First-principles data

Task: estimate the PET-OMat-S (machine-learned potential) result for monoclinic TiNb2Si5Ge (space group C2, no. 5).
Answer: VRH shear modulus G 112.5 GPa, aggregate Young's modulus Y (VRH) 272.7 GPa, ω_max(Γ) of the simulation cell 376.4 1/cm, ΔE_mix vs. C222 TiNb2Ge6 and C222 TiNb2Si6 8.158 meV atom⁻¹, ν_VRH 0.212 and polycrystalline P-wave velocity 7.458 km/s

Task: estimate the SevenNet-0 (machine-learned potential) result for Mo_Ti in delta′-Ti2N (space group I4_1/amd, no. 141) (1 in 20).
Answer: ΔE_sub 1.12 eV

Task: estimate the r²SCAN result for the (100) surface of SrAu2ZnSn (space group I-4m2) (8.8 Å film).
Answer: vacuum work function 3.85 eV

Task: estimate the HSE result for Ca substituting for Mg (site 1 of 5) in Mg12PdIn3 (space group P4/mmm) (8.33% Ca).
Answer: density of states within about 0.4 eV of the Fermi energy 0.350 states/eV per atom